Computed values

DFT-PBEsol run on B2CS(110) (I-42d), 8.8 Å thick layer finished: E_vac − E_VBM = 5.0 eV
hybrid DFT (HSE06) run on lithium metazirconate(100) (Cmmm), 6.3 Å thick layer finished: E_vac − E_VBM = 5.4 eV